DFT results

With RPBE, we obtain for an ordered alloy with C on 1 of 16 Ge sites in Ge (Fd-3m) (neutral Ge15C cell of symmetry F-43m, in tension along [111], other stresses relaxed) a Cauchy stress at 12.5% tensile strain of 7.87 GPa, a Cauchy stress at 15% tensile strain of 7.84 GPa, a Cauchy stress at 16.2% tensile strain of 7.99 GPa, a Cauchy stress at 16.9% tensile strain of 8.07 GPa, a Cauchy stress at 17.5% tensile strain of 7.95 GPa and a Cauchy stress at 20% tensile strain of 8.02 GPa.
With DFT-PBEsol, we obtain for Ru (Fm-3m) (under a constant hydrostatic pressure of 8 GPa, in tension along [111], other stresses relaxed, stress and strain counted from the hydrostatic state) (remark: past the first instability in r2SCAN) a Cauchy stress at 5% tensile strain of 29.3 GPa, a Cauchy stress at 7.5% tensile strain of 40.3 GPa, a Cauchy stress at 10% tensile strain of 48.7 GPa, a Cauchy stress at 12.5% tensile strain of 54.7 GPa, a Cauchy stress at 15% tensile strain of 58.6 GPa and a Cauchy stress at 17.5% tensile strain of 60.6 GPa.
With DFT-r2SCAN, we obtain for an ordered alloy formed by replacing 1 out of every 16 W atoms with Li in tungsten (Im-3m, no. 229) (neutral W15Li supercell, space group Pm-3m, uniaxial tension along [100], transverse stresses relaxed) a Cauchy stress at 1% tensile strain of 3.68 GPa, a Cauchy stress at 2.5% tensile strain of 8.74 GPa, a Cauchy stress at 5% tensile strain of 16.1 GPa, a Cauchy stress at 7.5% tensile strain of 21.7 GPa, a Cauchy stress at 10% tensile strain of 25.2 GPa and a Cauchy stress at 12.5% tensile strain of 27.2 GPa.
Calculations on lanthana (P-3m1, no. 164) (A-type structure, uniaxial tension along [2-1-10], all other stress components relaxed) with DFT-r2SCAN (remark: past the first instability in r2SCAN) yield a Cauchy stress at 7.5% tensile strain of 6.14 GPa, a Cauchy stress at 10% tensile strain of 8.07 GPa, a Cauchy stress at 12.5% tensile strain of 9.89 GPa, a Cauchy stress at 15% tensile strain of 11.5 GPa, a Cauchy stress at 17.5% tensile strain of 13.0 GPa and a Cauchy stress at 20% tensile strain of 14.2 GPa.
With RPBE, we obtain for an ordered alloy formed by replacing 1 out of every 16 Mo atoms with Se in molybdenum (Im-3m, no. 229) (neutral Mo15Se supercell, space group Pm-3m, uniaxial tension along [100], transverse stresses relaxed) a Cauchy stress at 1% tensile strain of 2.75 GPa, a Cauchy stress at 2.5% tensile strain of 6.56 GPa, a Cauchy stress at 5% tensile strain of 12.3 GPa, a Cauchy stress at 7.5% tensile strain of 16.9 GPa, a Cauchy stress at 10% tensile strain of 20.4 GPa and a Cauchy stress at 12.5% tensile strain of 22.0 GPa.
With DFT-r2SCAN, we obtain for an ordered alloy formed by replacing 1 out of every 8 Ti atoms with Mo in titanium nitride (Fm-3m, no. 225) (neutral Ti7MoN8 cell of symmetry Fm-3m, in tension along [100], other stresses relaxed) a Cauchy stress at 15% tensile strain of 34.0 GPa and a Cauchy stress at 17.5% tensile strain of 33.2 GPa.
With DFT-PBEsol, we obtain for InP (P63mc) (wurtzite structure, in tension along [10-10], other stresses relaxed) a Cauchy stress at 15% tensile strain of 10.9 GPa, a Cauchy stress at 17.5% tensile strain of 11.7 GPa, a Cauchy stress at 20% tensile strain of 11.9 GPa, a Cauchy stress at 22.5% tensile strain of 11.7 GPa and a Cauchy stress at 25% tensile strain of 8.25 GPa.
With DFT-r2SCAN, we obtain for rhenium (P63/mmc, no. 194) (tensile axis ∥ [0001], all other σij = 0) (remark: in r2SCAN the structure is unstable, or nearly so, even before it's strained) a Cauchy stress at 15% tensile strain of 53.7 GPa, a Cauchy stress at 17.5% tensile strain of 56.9 GPa, a Cauchy stress at 20% tensile strain of 57.8 GPa, a Cauchy stress at 22.5% tensile strain of 57.3 GPa and a Cauchy stress at 25% tensile strain of 55.5 GPa.
Calculations on tantalum carbide (Fm-3m, no. 225) (tensile axis ∥ [110], all other σij = 0) with DFT-PBEsol yield a Cauchy stress at 1% tensile strain of 5.13 GPa, a Cauchy stress at 2.5% tensile strain of 12.4 GPa, a Cauchy stress at 5% tensile strain of 22.8 GPa and a Cauchy stress at 7.5% tensile strain of 31.9 GPa.
With DFT-r2SCAN, we obtain for InAs (F-43m) (in uniaxial strain normal to (100), lateral lattice held) a Cauchy stress at 1.2% tensile strain of 0.98 GPa, a Cauchy stress at 3% tensile strain of 2.39 GPa, a Cauchy stress at 6% tensile strain of 4.61 GPa, a Cauchy stress at 9% tensile strain of 6.61 GPa, a Cauchy stress at 12% tensile strain of 8.43 GPa and a Cauchy stress at 15% tensile strain of 10.0 GPa.
With DFT-r2SCAN, we obtain for titanium diboride (P6/mmm, no. 191) (AlB2-type phase, stretched in the [10-10] direction under uniaxial stress conditions) a Cauchy stress at 15% tensile strain of 54.0 GPa, a Cauchy stress at 16.2% tensile strain of 53.6 GPa and a Cauchy stress at 17.5% tensile strain of 52.1 GPa.
Calculations on cobalt aluminide (Pm-3m, no. 221) (constant hydrostatic P = −2 GPa, tension ∥ [111], other σij relaxed, σ and ε referenced to the state under P alone) with DFT-r2SCAN (remark: run without spin, though a magnetic state lies lower at the highest stress) yield a Cauchy stress at 30% tensile strain of 31.8 GPa and a Cauchy stress at 32.5% tensile strain of 31.2 GPa.